DFT results

formula, system, method, remark, "log10 of the equilibrium site occupancy (fraction of sites) by the intact molecule at 250 °C, neglecting reactions"
amorphous SiO2 film surface with an areal OH density of 4.1/nm², "(2,4-dimethylpentadienyl)(ethylcyclopentadienyl)ruthenium adsorbed on a full inhibitor layer of (dimethylamino)trimethylsilane (bound by SiMe3(NMe2) + H* → SiC3H9* + C2H7N; 2.8 per nm²), supercell area 1.45 nm², p_gas = 10 Pa", transition-state theory on r2SCAN+rVV10, not checked against measurements; one patch of a glass that a learned potential made; the slab has a lower form; with estimated vibrations, -10.2